Q: What does r²SCAN+U give for MnMg2F6 (No. 162)?
A: The density ρ is 3.49 g/cm^3 and the decomposition energy ΔEd (compound minus competing phases) is 23 meV per atom.

Task: estimate the r²SCAN+rVV10 result for Pd4SbAs (Cmc21).
Answer: density ρ 10.52 g/cm^3, decomposition energy ΔEd (compound minus competing phases) 0 meV per atom, cohesive energy (E_coh) 4.37 eV atom⁻¹ and total density of states (TDOS) at EF 0.25 per eV per atom

Task: estimate the r²SCAN+rVV10 result for Ge3AsP2 (No. 12).
Answer: density ρ 4.43 g/cm^3, decomposition energy ΔEd (compound minus competing phases) 0 meV per atom and cohesive energy (E_coh) 3.76 eV atom⁻¹

Task: estimate the DFT (r2SCAN) result for Al3CuP2Se2 (No. 115).
Answer: density ρ 3.60 g/cm^3, decomposition energy ΔEd (compound minus competing phases) 6 meV per atom and cohesive energy (E_coh) 4.06 eV atom⁻¹

Q: What does r²SCAN+D4 give for RhSbSe (No. 198)?
A: The density ρ is 8.46 g/cm^3 and the decomposition energy ΔEd (compound minus competing phases) is -133 meV per atom.
As measured, it has a density of 8.56 g/cm³ (pyrite type, 298 K, ordered, X-ray density).

Task: estimate the DFT (r2SCAN) result for ScAuSeS (No. 156).
Answer: density ρ 6.60 g/cm^3, decomposition energy ΔEd (compound minus competing phases) 195 meV per atom and cohesive energy (E_coh) 4.40 eV atom⁻¹

Q: What does DFT (r2SCAN) give for InAl2N3 (P63mc)?
A: The density ρ is 4.84 g/cm^3, the decomposition energy ΔEd (compound minus competing phases) is 115 meV per atom and the cohesive energy (E_coh) is 5.00 eV atom⁻¹.

Q: What does r²SCAN+rVV10 give for Li2HgBi (Fm-3m)?
A: The density ρ is 8.75 g/cm^3, the decomposition energy ΔEd (compound minus competing phases) is 7 meV per atom, the cohesive energy (E_coh) is 2.05 eV atom⁻¹ and the total density of states (TDOS) at EF is 0.23 per eV per atom.